First-principles data

- monoclinic Bi$_2$CuPdO$_6$ (#14): r2SCAN+U Θ$_{CW}$ -42 K